Computed values

the gas-phase reaction of TaBr5 with Al(N(CH3)2)3 giving Ta(N(CH3)2)Br4 and Al(N(CH3)2)2Br by ligand exchange was studied in ωB97X-D3(BJ), where its Ta–Br bond distance (reacting bond, first reactant) equals 2.46 angstrom, its Mayer bond order of the reacting Ta-Br bond in the first reactant equals 1.15, its atomic charge of Ta in the first reactant from Hirshfeld population analysis equals 0.48 e, its second reactant's reacting Al–N bond length equals 1.78 angstrom, its Mayer bond order (MBO) of the reactive Al–N bond in the second reactant equals 1.11 and its Hirshfeld charge on Al in the second reactant equals 0.58 e.